DFT results

[r2SCAN, harmonic] AgZnInTe3 (space group Cm, #8): RMS displacement of In along one axis at 298 K (r2SCAN) = 0.1301 angstrom